When v_Zr⁰ in VZrN2 [P-3m1] (under -4.5% of biaxial strain in the (0001) plane (on the ordered crystal's own axes), 36-atom cell, from the pure elements) is calculated with PBEsol, the defect formation energy is 2.07 eV.
When Pb_In in ordered In0.5Al0.5P0.5Sb0.5 [P3m1] (1 in 9) is calculated with r2SCAN, the substitution energy E_sub is 1.37 eV.